A neutral As vacancy defect in trisilver arsenide (No. 185) (24-atom cell, Ag-rich) was studied in DFT (PBEsol), where its formation energy equals 0.89 eV.
The (11-20) surface of Cd5S3Se2 (R3m) (4.3 Å film) was studied in DFT (PBE), where its surface energy equals 0.24 J m⁻².
Within DFT (PBEsol), the (110) surface plane of tin germanide (SnGe) (No. 216) (8.6 Å film, hydrogen-capped) is found to have an EA of 3.78 eV.
Within DFT (r2SCAN), the (11-20) surface plane of sodium tin arsenide (NaSn<sub>2</sub>As<sub>2</sub>) (No. 166) (6.1 Å film) is found to have a vacuum work function of 4.54 eV.